DFT (PBEsol) gives orthorhombic MnFePdNi5 (space group Immm) a longitudinal speed of sound in a polycrystal of 6.139 km/s, a transverse speed of sound in a polycrystal of 3.366 km/s and an elastic Debye temperature of 497.1 K.